{"formula": "K5BrI4", "sg": "No. 139", "xc": "mBEEF", "mh* (harmonic average over directions) [mₑ]": 1.530}
{"formula": "HfZrPtSe3STe2", "sg": "No. 8", "xc": "r2SCAN+D3(BJ)", "atomic volume [A^3/atom]": 25.2}
{"formula": "PbSc2RuO6", "sg": "No. 146", "xc": "PBEsol", "atomic volume [A^3/atom]": 12.5}
{"formula": "MgLi2SnSSe3", "sg": "No. 8", "xc": "PBEsol", "formation energy from the elements [eV/atom]": -0.95}
{"formula": "gamma-Mg2GeO4", "experiment": "Mg2GeO4 (spinel, Fd-3m): optical gap 5.1 eV (film, spectroscopic ellipsometry)", "xc": "QSGW", "calculated minimum direct band gap [eV]": 7.449}
{"formula": "NaAgF2", "sg": "No. 194", "xc": "HLE16", "mean high-frequency relative permittivity": 2.062, "isotropically averaged refractive index n(λ → ∞)": 1.436, "optical anisotropy Δn (ne − no)": -0.020}
{"formula": "PdZn2", "sg": "No. 164", "xc": "SevenNet-0 (machine-learned potential)", "remark": "without LO-TO splitting", "highest optical phonon frequency at Γ [1/cm]": 206}
{"formula": "CsNaMg2P2", "sg": "No. 99", "xc": "LDA", "calculated band-gap energy [eV]": 1.11}
{"formula": "CoSe", "sg": "No. 194", "xc": "LDA", "DOS within ~0.2 eV of EF [states/eV per atom]": 0.860, "⟨vF⟩ [10⁵ m/s]": 3.610}
{"formula": "Ba2TaO4", "sg": "No. 139", "case": "at 2 GPa", "xc": "HSE06", "calculated band-gap energy [eV]": 0.00}
{"formula": "NaPt3B", "sg": "No. 191", "xc": "mBEEF", "formation energy from the elements [eV/atom]": -0.52}
{"formula": "YCuSe2", "sg": "No. 156", "xc": "TASK", "calculated minimum direct band gap [eV]": 2.397}
{"formula": "MgLu2HfO6", "sg": "No. 148", "xc": "HISS", "calculated band-gap energy [eV]": 6.89}
{"formula": "Sr2ScNbO6", "sg": "No. 225", "xc": "r2SCAN", "lowest zone-centre optic mode frequency (negative when imaginary) [1/cm]": -151.2, "mean high-frequency relative permittivity": 4.486, "isotropically averaged refractive index n(λ → ∞)": 2.118, "optical anisotropy Δn (ne − no)": 0.000}
{"formula": "Rb2TeSOF4", "sg": "No. 8", "xc": "r2SCAN", "remark": "doubtful", "mh* (harmonic average over directions) [mₑ]": 7.864}
{"formula": "Cs4Si2As3P", "sg": "No. 8", "xc": "r2SCANh", "atomic volume [A^3/atom]": 35.3}
{"formula": "Cu2SbTe", "sg": "No. 187", "xc": "PBEsol", "calculated band-gap energy [eV]": 0.00}
{"formula": "Mg3TlN", "sg": "No. 221", "xc": "LDA", "atomic volume [A^3/atom]": 16.0}
{"formula": "YbRu2Si2", "sg": "No. 139", "xc": "HSE06", "atomic volume [A^3/atom]": 16.7}
{"formula": "SnSi3CGe3", "sg": "Pmm2", "xc": "HLE17", "mh* (harmonic average over directions) [mₑ]": 0.115}
{"formula": "OsPdBi", "sg": "No. 216", "xc": "r2SCAN-L", "DOS within ~0.2 eV of EF [states/eV per atom]": 0.641, "⟨vF⟩ [10⁵ m/s]": 5.299}
{"formula": "Cr2CP2", "sg": "R-3m", "xc": "r2SCAN+D3(BJ)", "remark": "without LO-TO splitting", "highest optical phonon frequency at Γ [1/cm]": 692}
{"formula": "CaScNi2Ga2", "sg": "No. 164", "xc": "N12", "remark": "without LO-TO splitting", "highest optical phonon frequency at Γ [1/cm]": 247}
{"formula": "AlNbO4", "sg": "No. 65", "case": "-1.5% uniaxial strain along [100]", "xc": "SCAN+rVV10", "total energy per atom referenced to zero strain [meV atom⁻¹]": 4.786, "σ (uniaxial, tension positive) [GPa]": -9.644}